Calculated properties

## Fe<sub>3</sub>Pd<sub>5</sub> (Pm)
GGA-PBEsol results
mean radius of the first coordination shell around the palladium site: 2.760 Å

## ordered PdGe<sub>0.5</sub>Si<sub>0.5</sub> (P2<sub>1</sub>)
GGA-PBE results
mean radius of the first coordination shell around the palladium site: 2.873 Å